DFT results

With MVS, we obtain for cubic TaPb₂ScO₆ (at 12 GPa) a hole eff. mass (directional harmonic avg.) of 0.431 m0.
With r²SCAN, we obtain for Ga₃Fe (P4₂/mnm, No. 136) (+4.5% shear strain between [100] and [001]) (remark: doubtful) a hole eff. mass (directional harmonic avg.) of 0.940 m0.
With HISS, we obtain for C₈H₉NOS (P1̄, No. 2) (remark: doubtful) a hole eff. mass (directional harmonic avg.) of 2.640 m0.
With GGA-PBEsol, we obtain for Ta₂Sr₂O₇ (Cmc2₁, No. 36) (remark: doubtful) a hole eff. mass (directional harmonic avg.) of 1.805 m0.